compound & symmetry & system & method & remark & result \\
\hline
MoC & P-6m2 & Cu migration by the vacancy mechanism, on C's site, paired with a vacancy of C & optB86b-vdW on r2SCAN geometries & not checked against measurements & vacancy–solute binding energy, positive for attraction 0.31 eV \\
dissociative electron attachment to gas-phase GeClI3 yielding GeI3⁻ + Cl & - & - & PBE0-D3(BJ)//ωB97X-D3(BJ) & not checked against measurements & thermodynamic threshold energy at 0 K -0.24 eV \\
gas-phase dissociative ionization e⁻ + iPr-amd → CH3CHNC(CH3)NCH(CH3)2 + CH3⁺ + 2 e⁻ & - & parent molecule: the neutral radical of the N,N'-diisopropylacetamidinato ligand & r2SCAN-D4//ωB97X-D3(BJ) & not checked against measurements & thermodynamic threshold energy at 0 K 11.22 eV \\
nickel monoaluminide (NiAl) & #221 & indium atom occupying a nickel lattice site & DFT (r2SCAN) & - & In Bader charge -1.00 e; μ(In) 0.0 μ_B; relaxation volume ΔV_rel 13.7 Å^3; minimum In-Al distance 2.66 Å; minimum In-Ni distance 2.84 Å \\
the reaction TiBr* + H* → Ti* + HBr* on Al-terminated γ-TiAl(110) & - & - & rev-vdW-DF2 & this method missed its lab check; only an estimate, as no saddle converged & E_act vs. separately adsorbed reactants 2.58 eV \\
the aqueous cleavage of the Si-N bond of Si(NHSiH3)(OSiH3)(OH)-NHSiH3 (a cluster model of silicon oxynitride) by acid hydrolysis with H3O⁺ & - & 3 further explicit waters, etchant at 1 mol/L, associative path & ωB97M-V/C-PCM//B3LYP-D4 & this method missed its lab check; ωB97M-V's Si-N barriers are far below those from measured etch rates & largest free energy barrier at 25 °C measured from the reactants or any preceding minimum 52.3 kJ mol⁻¹; lg(k/s⁻¹) per bond from Eyring theory at 25 °C and c(etchant) = 1 mol/L 3.6 \\
anatase TiO2 co-doped with 1 In on Ti and 1 Cl on O sites per 8 formula units & - & lowest arrangement found, stress-free, space group P1, the ideal anatase cell's axes a ≤ b & r2SCAN+rVV10 & this method missed its lab check; functionals give different forms of the anatase cell; functionals disagree on how polar it is & a-axis soft-mode frequency 304 1/cm; b-axis soft-mode frequency 281 1/cm; soft-mode frequency along the c axis 406 1/cm; fraction of the a-axis ionic permittivity due to the soft mode 0.12; proportion of the ionic dielectric response along b arising from the soft phonon 0.10; c-axis soft-mode contribution normalized to the c-axis ionic dielectric constant 0.31 \\
gas-phase ion-pair formation e⁻ + SbH2(SiMe3) → SbH(SiMe3)⁺ (rearranged) + H⁻ + e⁻ & - & - & CCSD(T)//ωB97X-D3(BJ) & not checked against measurements & thermodynamic threshold energy at 0 K 9.68 eV \\
amorphous SiO2 with 4.1 OH per nm² & - & tricarbonyl(trimethylenemethane)ruthenium adsorbed on a full inhibitor layer of benzotriazole (bound by benzotriazole + OH* → C6H4N3* + H2O; 2.1 per nm²), less one molecule per cell,, 1.45 nm² cell & transition-state theory on HSE06-D3(BJ)//r2SCAN+rVV10 & not checked against measurements; one patch of a glass that a learned potential made; the reference layer relaxed to a lower form; the slab has a lower form; with estimated vibrations & Arrhenius activation energy of molecular desorption at 250 °C 0.67 eV; log10(k_des/s⁻¹) for molecular desorption at 150 °C 9.6; log10(k_des/s⁻¹) for molecular desorption at 250 °C 11.1; log10(k_des/s⁻¹) for molecular desorption at 350 °C 12.2 \\
amorphous InGaZnO4 of low density (5.24 g/cm³) & - & In atom (neighbours O at 2.06, 2.07, 2.11 and 2.30 Å; H at 1.79 Å; nearest metal Ga at 3.04 Å; 1.79 Å from the defect) at an O vacancy holding two H (charge +2; as one H on metal and a hydroxyl; the missing O was bonded to 2 In and 2 Zn; nearest metals In at 2.0 Å, In at 2.2 Å, Zn at 2.2 Å, Zn at 2.3 Å and Ga at 3.4 Å) & LAK ΔSCF on r2SCAN geometries & not checked against measurements; a learned potential made the glass; without the cell's charged background, about 0.2 eV higher per unit of positive charge & In 3d binding energy relative to the average for indium in the defect-free film 0.35 eV \\
amorphous oxide of In and Ga in the atomic ratio 1:5 & - & In atom (bonded to 6 O at 2.12 to 2.40 Å), defect-free, quenched sample 2 & DFT (r2SCAN) & such values missed their lab check, which had only other elements; a learned potential made the glass & ¹¹⁵In quadrupole coupling C_Q (eQV_zz/h) 156 MHz; η (EFG) 0.65 \\
Zn-doped wurtzite Al0.67Sc0.33N with 6.25% cation substitution and compensating N vacancies on 2.08% of N sites & - & stress-free, one quasi-random Al29Sc16Zn3N47 cell, single domain & hybrid DFT (HSE06) & the same calculation in r2SCAN+rVV10 missed its lab check & piezoelectric charge coefficient (d33) 23.6 pm/V; piezoelectric charge coefficient (d31) -8.4 pm/V; piezoelectric charge coefficient (d15) -2.7 pm/V; effective d33,f of a film clamped by its substrate, along c 12.88 pm/V \\
Ti5/W(110) & - & unreacted with the surface & r2SCAN+rVV10 & this method missed its lab check & energy of the heaped or upright form less the flat-lying form 2.11 eV \\
germanium (100) surface in the 2×1 reconstruction with one hydrogen atom at each end of every dimer & - & etch step (*Ge)2(*GeH)GeH + HF(g) + H2O(g) → (*Ge)(*GeH)GeHF + *GeH + H2O(g) (HF breaking the Ge-Ge back bond, with H2O as the proton's relay), 1.28 nm² cell & r2SCAN+rVV10 & - & ZPE correction to the activation energy from the adsorbed state -0.11 eV; zero-point correction to the barrier measured from the separated reactants 0.05 eV; ZPE correction to the coadsorption energy of both molecules before reaction 0.16 eV; change in zero-point energy from isolated reactants to isolated products 0.00 eV \\
HCl-covered GaN(10-10) (6.1 HCl/nm², initially bare) & - & 0.99 nm² cell & r2SCAN+rVV10 & - & average Bader charge, before surface modification, on surface N atoms that receive 1 added H -1.59 e; mean net atomic charge (Bader) after modification, surface N with 1 added H neighbours -1.51 e; initial mean bond distance to back-bonded Ga neighbours, intact bonds, for surface N that takes up 1 added H 1.858 Å; mean N–Ga back-bond length after modification, intact back bonds of surface N bonded to 1 added H 1.937 Å \\
a Ga dangling bond (backed by three N) near the interface of HfO2 on GaN(0001) & - & 0.7 Å into the GaN from interface 1, the Ga face, (0001), of GaN against HfO2, total charge +1, reaction: Ga-H + H on an anion → bare Ga + H2 & r2SCAN + transition-state theory with a kT/h prefactor & one path at one site in one model; not checked against measurements & base-10 logarithm of the zero-point-corrected forward rate in s⁻¹ at 125 °C 5.9; base-10 logarithm of the zero-point-corrected forward rate in s⁻¹ at 400 °C 9.0; log10 of the ZPE-corrected reverse rate constant in s⁻¹ at 125 °C 9.2; log10 of the ZPE-corrected reverse rate constant in s⁻¹ at 400 °C 11.0 \\